Simulation summary

compound	space group	system	theory	remark	result
La₂O₄Zn	Pnma, orthorhombic	neutral missing O atom, O-rich chemical potential, lattice site 4c, frac. coords. [0.25, 0.25, 0.04]	r2SCAN	-	formation energy 4.51 eV
GeKNaO₃	Pna2₁, orthorhombic	(1 1 0) surface plane, outermost layer Na, subsurface KO	r2SCAN	-	empty surface states below conduction bottom 0.30 eV; tensile surface stress averaged over directions 0.3 N/m
BeCdGe₂P₄	I4̄, tetragonal	antisite Be on the Ge sublattice, Wyckoff site 2b, x = 0, y = 0, z = 0.5, growth conditions minimizing the defect formation energy	r2SCAN with HSE06 band edges	further charges may be stable	formation energy with Fermi level in mid gap 0.96 eV
BaGaSrZn	R3m, rhombohedral	-	r2SCAN+rVV10	-	net magnetic moment 0.21 μB/atom
tetragonal perovskite TiSnO3	P4mm	(110) surface, ending in half a plane of O over TiSnO	r2SCAN	-	surface energy 0.75 J/m2
stannite Cu₂HgS₄Sn	-	antisite Cu on the Sn sublattice	r2SCAN with HSE06 band edges	further charges may be stable	unpaired electrons (charge -1) 2
BaF₄MoO	Pbcm, orthorhombic	(1 1 0) surface plane, outermost layer F, subsurface Ba	r2SCAN+U	-	moment within spheres of topmost atoms (Mo) 1.07 μB
Ruddlesden–Popper BaIn₂La₂O₇	-	N at the O position, Wyck. 8h, x/a = 0, y/b = 0.5, z/c = 0.11, allowed chemical potentials that minimize the defect's E_f	r2SCAN with HSE06 band edges	further charges may be stable	formation energy with Fermi level in mid gap 2.52 eV
MgNZr₆	P1̄, triclinic	(0 3 1) surface plane, outermost layer 3 Zr, subsurface MgN	r2SCAN	-	surface energy 1.60 J/m2
BaCr(PO4)2	C2/m	(001) surface, ending in half a plane of Ba over O	r2SCAN	-	outer atoms move out from slab middle (Ba) -0.37 Å
YF3	P-3c1	F vacancy, site 12g at 0.07 0.37 0.92	r2SCAN with HSE06 band edges	further charges may be stable	emission width at 300 K (hole capture at charge 0) 0.86 eV
MgCdO2	R-3m	-	r2SCAN with HSE06 band edges	-	p type limit above valence band 0.64 eV; n type limit below conduction band -0.32 eV